First-principles data

α-cristobalite SiO<sub>2</sub>(101) surface with 4.9 single silanol groups per nm², band of the scissor of CH2 bonded to C and O (3 modes per cell) at the reacting site after the step O-H* + Hf(OEt)4 → O-Hf(OEt)3* + EtOH, supercell cross-section 1.6 nm² by rev-vdW-DF2 (remark: not checked against measurements; the product may have lower forms) => per-cell infrared absorption intensity for light polarized normal to the surface 2.1 km/mol